First-principles data

At the HSE06 hybrid DFT level, tetragonal Ge₃Si₂C [No. 119] (remark: doubtful: it includes the strain energy of another functional's geometry) shows a formation energy from the elements of 0.41 eV atom⁻¹.

At the rev-vdW-DF2 level, monoclinic Ba₂CaIn₂Sb₄ [No. 12] (remark: doubtful: it includes the strain energy of another functional's geometry) shows a formation energy from the elements of -0.74 eV atom⁻¹.